DFT results

At the DFT (PBEsol) level, an In adatom on Mo(110) (remark: the same calculation in r2SCAN+rVV10 missed its lab check on barriers) shows a surface migration energy by the hopping mechanism, easiest direction of 0.263 eV.

At the RPBE level, a homoepitaxial Cu adatom on Cu(100) under 3% biaxial tensile strain (remark: not checked against measurements) shows a surface migration energy by the hopping mechanism, easiest direction of 0.560 eV and an energy barrier for the exchange mechanism with a surface atom of 0.528 eV.

At the RPBE level, a single Ru adatom on one layer of pseudomorphic Nb on W(110) (remark: not checked against measurements; the added element's arrangement is assumed) shows a surface migration energy by the hopping mechanism, easiest direction of 0.587 eV.

According to r2SCAN+rVV10, an individual Ir ad-atom on Ir(111) whose topmost layer has one in four atoms replaced by Zn (remark: not checked against measurements; the added element's arrangement is assumed) has a surface migration energy by the hopping mechanism, easiest direction of 0.715 eV and an energy barrier for the exchange mechanism with a surface atom of 1.175 eV.

According to RPBE, a single Cu adatom on Co(0001) under 3% of biaxial compression (remark: not checked against measurements) has a surface migration energy by the hopping mechanism, easiest direction of 0.048 eV.

At the RPBE level, a single Pt adatom on a pseudomorphic Pt monolayer on Ru(0001) (remark: not checked against measurements; the added element's arrangement is assumed) shows a surface migration energy by the hopping mechanism, easiest direction of 0.164 eV.

At the DFT (PBEsol) level, a single Ru adatom on one layer of pseudomorphic Nb on Ta(110) (remark: not checked against measurements; the added element's arrangement is assumed) shows a surface migration energy by the hopping mechanism, easiest direction of 0.530 eV.

At the RPBE level, a single B adatom on bare TiN(100) (remark: the same calculation in r2SCAN+rVV10 missed its lab check on barriers) shows a surface migration energy by the hopping mechanism, easiest direction of 1.076 eV.

According to DFT (PBEsol), an isolated ruthenium adatom on the (111) surface of rhodium subjected to 3% tensile biaxial strain (remark: not checked against measurements; functionals disagree on its spin) has a surface migration energy by the hopping mechanism, easiest direction of 0.502 eV.

At the rev-vdW-DF2 level, a single Cu adatom on monolayer MoS2 (remark: the same calculation in r2SCAN+rVV10 missed its lab check on barriers) shows a surface migration energy by the hopping mechanism, easiest direction of 0.222 eV.